When interstitial P in MgZn7Se8 in F-43m (an ordered alloy) is calculated with r2SCAN, the minimum P–Zn interatomic distance in charge state +1 is 2.23 Å, the minimum P–Se interatomic distance in charge state 0 is 2.19 Å and the minimum P–Se interatomic distance in charge state -1 is 2.24 Å.